{"formula": "Co13Ga3", "sg": "Amm2", "case": "(011) surface, ending in Co3Ga over 4 Co", "xc": "DFT-r2SCAN", "work function φ [eV]": 4.37}
{"formula": "Ba5FO12V3 apatite", "case": "F_O, Wyckoff position 12i (0.09, 0.35, 0.58)", "xc": "r²SCAN with HSE06 band edges", "remark": "further charges may be stable", "N_unpaired (q = +1)": 0.00, "N_unpaired (q = 0)": 1}
{"formula": "wurtzite beryllium telluride", "case": "Li_i", "xc": "DFT-HSE06", "transition level ε(0/1+) measured from the VBM [eV]": 2.84, "transition level ε(0/1+) measured down from the CBM [eV]": 0.07}
{"formula": "hexagonal FeGe", "sg": "P6/mmm", "case": "(10-11) surface, ending in half a plane of Fe over Ge", "xc": "DFT-r2SCAN", "sphere-integrated magnetic moment of the topmost iron atoms [Bohr magnetons]": 2.79}
{"formula": "FMnO4P", "sg": "P-1", "case": "(1 0 -1) slab, terminated by O over PO", "xc": "r²SCAN+U", "occupied surface-state energy relative to the VBM [eV]": 0.16, "isotropic surface stress f (tensile positive) [N/m]": -0.3}
{"formula": "high-pressure clinoenstatite (magnesium metasilicate)", "case": "Mg_Si", "xc": "r²SCAN with HSE06 band edges", "transition level ε(1+/2+) measured from the VBM [eV]": 0.28, "transition level ε(1+/2+) measured down from the CBM [eV]": 6.36, "transition level ε(2-/1-) measured from the VBM [eV]": 3.01, "transition level ε(2-/1-) measured down from the CBM [eV]": 3.63}
{"formula": "C16H14N2O4Pb", "sg": "C2/c", "case": "(1 1 0) slab, terminated by a half layer of H over H", "xc": "r²SCAN+rVV10", "isotropic surface stress f (tensile positive) [N/m]": 0.1}
{"formula": "Ba2Fe3O8Y", "sg": "P4/mmm", "case": "(1 0 1) slab, terminated by O over YFeO, from the bulk band edges", "xc": "DFT-HSE06", "valence band maximum below the vacuum level [eV]": 5.01}
{"formula": "NaNbO6Sr3", "sg": "R-3c", "case": "(11-20) slab, terminated by 2 Sr over 2 O", "xc": "DFT-r2SCAN", "perpendicular relaxation of the outermost strontium atoms away from the slab's central plane [Å]": -0.22}
{"formula": "double perovskite Cl6Cs2LiLu", "case": "(1 1 0) slab, terminated by a half layer of Cl over Cs2LiLuCl2, from the bulk band edges", "xc": "DFT-HSE06", "electron affinity χ [eV]": 1.79}
{"formula": "Cu5O2(AsO4)2", "sg": "P-1", "case": "(001) surface, ending in Cu over O", "xc": "DFT-r2SCAN", "perpendicular relaxation of the outermost copper atoms away from the slab's central plane [Å]": -0.62}
{"formula": "berlinite-type gallium phosphate", "case": "(10-11) slab, terminated by a half layer of Ga over GaO, from the bulk band edges", "xc": "DFT-HSE06", "valence band maximum below the vacuum level [eV]": 10.04}
{"formula": "GaIr2Nb2Sb", "sg": "I-42d", "case": "v_Nb, in the growth regime where the defect forms most readily", "xc": "r²SCAN with HSE06 band edges", "defect formation energy with E_F halfway between the VBM and CBM [eV]": 3.24}
{"formula": "manganese disulfide", "sg": "Pnnm", "xc": "DFT-r2SCAN", "net magnetic moment μ [μB per atom]": 1.00}
{"formula": "hexagonal BaVSe3", "sg": "P63/mmc", "case": "(10-11) surface, ending in half a plane of Se over V and, on the other side, ending in half a plane of Se over BaSe", "xc": "DFT-r2SCAN", "mean E_surf [J/m²]": 0.24, "mean tensile surface stress averaged over in-plane directions [N/m]": 0.4}
{"formula": "beta-strontium hafnium sulfide", "case": "Nb_Hf", "xc": "DFT-HSE06", "transition level ε(0/1+) measured from the VBM [eV]": 1.38, "transition level ε(0/1+) measured down from the CBM [eV]": 0.94, "transition level ε(1-/0) measured from the VBM [eV]": 1.82, "transition level ε(1-/0) measured down from the CBM [eV]": 0.51, "transition level ε(2-/1-) measured from the VBM [eV]": 2.28, "transition level ε(2-/1-) measured down from the CBM [eV]": 0.05}